Computed values

| crystal | case | functional | remark | closest bonding distance of adsorbate N to surface Ta [angstrom] |
|---|---|---|---|---|
| NMe3 adsorbed on bare θ-TaN(0001), ending in Ta | 1.12 intact molecules per nm² | vdW-DF2 | the surface is metastable, as it has a lower form | 2.60 |